Computed values

ordered CuS0.5Te0.5 [R3m] by BEEF-vdW => E_form -0.10 eV atom⁻¹
ordered Hf0.75Ti0.25O2 [C2/m] by r2SCAN => E_form -3.63 eV atom⁻¹
Ge5C3 [R3m] by mBEEF (remark: doubtful: it includes the strain energy of another functional's geometry) => E_form 0.52 eV atom⁻¹
Ag2Zn2AlInSe6 [P1] by PBEsol => E_form -0.52 eV atom⁻¹